With RPBE on rescaled r2SCAN geometries, we obtain for a free-standing 1.28 nm thick (100) film of NiSi (Pnma) (20 atomic layers, both faces Si-terminated and cut 0.87 Å above the next Ni layer, with 5.4 N atoms/nm² adsorbed in an ordered layer on the top face) (remark: partly reconstructed from the ideal cut; functionals differ widely on its moments) a max. site magnetic moment of 0.00 μB. Calculations on a free-standing 1.17 nm diameter [2-1-10] nanowire of VSi2 (P6222) (39 atoms per repeat, as V13Si26) with RPBE on rescaled r2SCAN geometries (remark: partly reconstructed from the ideal cut) yield a max. site magnetic moment of 1.54 μB, a min. on-site moment μ_min (negative if antiparallel to μ_max) of -0.10 μB and a signed sum of atomic magnetic moments in the 39-atom cell of 1.46 μB. With RPBE on rescaled r2SCAN geometries, we obtain for a free-standing 0.47 nm diameter [10-10] nanowire of Ni2Al3 (P-3m1) (9 atoms per repeat, as Al5Ni4) (remark: partly reconstructed from the ideal cut; functionals differ widely on its moments; its moments gain little, and may vanish with more k-points) a max. site magnetic moment of 0.00 μB. With r2SCAN on rescaled PBEsol geometries, we obtain for a freestanding 0.47-nm-diameter nanowire oriented along the [111] direction of Co (Fm-3m) (10-atom repeat unit) (remark: partly reconstructed from the ideal cut; a lower magnetic state may have been missed; the density wasn't fully converged) a max. site magnetic moment of 2.02 μB, a min. on-site moment μ_min (negative if antiparallel to μ_max) of 1.98 μB and a signed sum of atomic magnetic moments in the 10-atom cell of 20.02 μB. With RPBE on rescaled r2SCAN geometries, we obtain for a freestanding 0.75-nm-diameter nanowire oriented along the [001] direction of Al3Ti (I4/mmm) (D022, Al18Ti6 per repeat unit, i.e. 24 atoms) (remark: partly reconstructed from the ideal cut) a max. site magnetic moment of 1.24 μB, a min. on-site moment μ_min (negative if antiparallel to μ_max) of -1.18 μB and a signed sum of atomic magnetic moments in the 24-atom cell of 1.87 μB. Calculations on a free-standing 1.47 nm diameter [111] nanowire of CoAl (Pm-3m) (74 atoms per repeat, as Al37Co37) with PBEsol (remark: functionals differ widely on its moments) yield a max. site magnetic moment of 0.47 μB, a min. on-site moment μ_min (negative if antiparallel to μ_max) of -0.03 μB and a signed sum of atomic magnetic moments in the 74-atom cell of 7.77 μB. Calculations on a free-standing 0.45 nm diameter [001] nanowire of TiSi2 (Cmcm) (4 atoms per repeat, as TiSi3) with PBEsol on rescaled r2SCAN geometries (remark: partly reconstructed from the ideal cut) yield a max. site magnetic moment of 1.35 μB, a min. on-site moment μ_min (negative if antiparallel to μ_max) of -0.03 μB and a signed sum of atomic magnetic moments in the 4-atom cell of 1.32 μB. With RPBE on rescaled r2SCAN geometries, we obtain for a free-standing (101) nanofilm (thickness 0.44 nm) of Al3Zr (I4/mmm) (D023, 9 atomic planes, Al on top and bottom, termination cut 0.49 Å over the next Al layer) (remark: the relaxation wasn't fully converged; functionals differ widely on its moments) a max. site magnetic moment of 0.00 μB. With r²SCAN, we obtain for a freestanding 0.59-nm-diameter nanowire oriented along the [001] direction of W2N (I4_1/amd) (18 atoms per unit cell, composition W12N6) (remark: magnetic here, unlike the bulk, perhaps spuriously; functionals differ widely on its moments; another spin state competes) a max. site magnetic moment of 0.14 μB, a min. on-site moment μ_min (negative if antiparallel to μ_max) of -0.14 μB and a signed sum of atomic magnetic moments in the 18-atom cell of 0.00 μB. Calculations on a free-standing 0.49 nm thick (110) film of Ni (Fm-3m) (4 atomic layers) with r2SCAN on rescaled PBEsol geometries yield a max. site magnetic moment of 0.89 μB, a min. on-site moment μ_min (negative if antiparallel to μ_max) of 0.67 μB and a signed sum of atomic magnetic moments in the 4-atom cell of 3.12 μB. Calculations on a freestanding 1.01-nm-diameter nanowire oriented along the [100] direction of TiAl (P4/mmm) (Miller indices of the 4-atom cell, 20 atoms per periodic unit, composition Al10Ti10) with r²SCAN (remark: magnetic here, unlike the bulk, perhaps spuriously) yield a max. site magnetic moment of 1.53 μB, a min. on-site moment μ_min (negative if antiparallel to μ_max) of -1.40 μB and a signed sum of atomic magnetic moments in the 20-atom cell of 2.81 μB. Calculations on a free-standing 1.66 nm diameter [10-10] nanowire of MoP (P-6m2) (84 atoms per repeat, as Mo42P42) with r²SCAN (remark: magnetic here, unlike the bulk, perhaps spuriously; functionals differ widely on its moments) yield a max. site magnetic moment of 1.28 μB, a min. on-site moment μ_min (negative if antiparallel to μ_max) of -1.23 μB and a signed sum of atomic magnetic moments in the 84-atom cell of 2.04 μB.